Computed values

r2SCAN+rVV10 predicts that Cd31Be8RhTe40 (P1, no. 1) has a bulk modulus B of 46 GPa.
DFT-r2SCAN gives La2Zr3Ge4 (Pnma, no. 62) a bulk modulus B of 94 GPa.
r2SCAN+rVV10 predicts that Hg5Te4S (P3m1, no. 156) has a bulk modulus B of 44 GPa.
DFT-r2SCAN gives orthorhombic GdCrO3 a bulk modulus B of 204 GPa.
DFT-r2SCAN gives V15FeC8 (Cm) a bulk modulus B of 227 GPa.
DFT-r2SCAN predicts that CuSi23O48 (C2) has a bulk modulus B of 38 GPa.
r2SCAN+rVV10 predicts that Hf3ZrO8 (P1, no. 1) has a bulk modulus B of 225 GPa.
r2SCAN+rVV10 gives NiGa11Se30 (P1, no. 1) a bulk modulus B of 21 GPa.